crystal  space group  system  method  remark  result
Sc4Sb2PS  Cmmm  -  DFT-PBEsol  -  volume per atom 21.3 A^3/atom
HfZr3S8  R-3m  -  rev-vdW-DF2  -  E_form -1.71 eV/atom
CoNiIr2  P4/mmm  -  PET-OMat-S (machine-learned potential)  doubtful: the cell and its end members may not have kept one structure  mixing energy relative to CoIr3 and CoNi3 in the Pm-3m structure 17.43 meV per atom
BaCu4As2  R-3m  neutral Cu vacancy (13-fold site), 28-atom cell  DFT-PBEsol  -  DOS near EF (about ±0.4 eV) 0.303 states/eV per atom
(100) LaRuIrGa2 surface  I-4m2  8.7 Å thin film  DFT (r2SCAN)  -  WF 4.18 eV
La3Cu  Pnma  (100) surface, 3.5 Å film  DFT (r2SCAN)  -  WF 2.69 eV
(100) Y2Sc2Ge2N surface  I4/mmm  6.4 Å thin film  hybrid DFT (HSE06)  doubtful: it includes the strain energy of another functional's geometry  surface energy 1.56 J/m^2
(110) B19 TiPt surface  -  8.2 Å thin film  MS0  -  DOS near EF (about ±0.2 eV) 0.691 states/eV per atom